Calculated properties

| formula | symmetry | case | method | result |
|---|---|---|---|---|
| MnZr3O | Pm-3m | - | revTPSS | electronic DOS in a window of about ±0.2 eV centered on the Fermi energy 0.820 states/eV per atom; spin polarization P close to the Fermi level -21.85 %; largest local spin magnetic moment μ_spin 3.462 Bohr magnetons |
| RuNa2Br6 | R-3 | - | optB88-vdW | electronic DOS in a window of about ±0.2 eV centered on the Fermi energy 0.604 states/eV per atom; spin polarization P close to the Fermi level -98.92 %; largest local spin magnetic moment μ_spin 1.343 Bohr magnetons |
| BaTaN2 | R-3m | - | HISS | electronic DOS in a window of about ±0.2 eV centered on the Fermi energy 0.283 states/eV per atom; mean carrier speed at the Fermi energy 7.162 10⁵ m/s |
| Pd | R-3m | - | HSE06 | electronic DOS in a window of about ±0.2 eV centered on the Fermi energy 1.710 states/eV per atom; mean carrier speed at the Fermi energy 2.987 10⁵ m/s |
| Mn3Pb | P63/mmc | - | PBEsol+SOC | electronic DOS in a window of about ±0.2 eV centered on the Fermi energy 1.042 states/eV per atom; largest local spin magnetic moment μ_spin 3.539 Bohr magnetons; magnitude of the largest atomic orbital magnetic moment 0.020 Bohr magnetons |
| Al2Cu3Ag2 | C2/m | - | r²SCAN | electronic DOS in a window of about ±0.2 eV centered on the Fermi energy 0.247 states/eV per atom |
| Ru2VTa | P4/mmm | - | r²SCAN | electronic DOS in a window of about ±0.2 eV centered on the Fermi energy 1.455 states/eV per atom; mean carrier speed at the Fermi energy 3.300 10⁵ m/s |
| A15 Nb3Sb | - | - | HSE06 | electronic DOS in a window of about ±0.2 eV centered on the Fermi energy 0.235 states/eV per atom |
| Zn8AgAu | P2/m | - | HSE06 | electronic DOS in a window of about ±0.2 eV centered on the Fermi energy 0.233 states/eV per atom |
| TaNi2Sn | Fm-3m | - | r²SCAN | electronic DOS in a window of about ±0.2 eV centered on the Fermi energy 0.415 states/eV per atom; mean carrier speed at the Fermi energy 5.057 10⁵ m/s |
| InIr2Ta | I4/mmm | - | BLYP | electronic DOS in a window of about ±0.2 eV centered on the Fermi energy 0.433 states/eV per atom; mean carrier speed at the Fermi energy 3.048 10⁵ m/s |
| Ni2Pt7 | P-31m | at 7.5 GPa | HSE06 | electronic DOS in a window of about ±0.2 eV centered on the Fermi energy 0.495 states/eV per atom; spin polarization P close to the Fermi level -4.38 %; largest local spin magnetic moment μ_spin 1.470 Bohr magnetons |
| La2Mg2Sb2N | I4/mmm | - | r²SCAN | electronic DOS in a window of about ±0.2 eV centered on the Fermi energy 0.331 states/eV per atom |
| NiAsTe | Pmn21 | - | r²SCAN | electronic DOS in a window of about ±0.2 eV centered on the Fermi energy 0.509 states/eV per atom |
| SnGe | Cmcm | in the AlGe lattice | optB88-vdW | electronic DOS in a window of about ±0.2 eV centered on the Fermi energy 0.450 states/eV per atom; mean carrier speed at the Fermi energy 11.36 10⁵ m/s |
| PtRhIrTi | Pmmm | +1.5% uniaxial deformation along [100] | HSE06 | electronic DOS in a window of about ±0.2 eV centered on the Fermi energy 0.305 states/eV per atom; mean carrier speed at the Fermi energy 7.036 10⁵ m/s; strain energy Es 3.615 meV/atom; σ (uniaxial, tension positive) 5.380 GPa |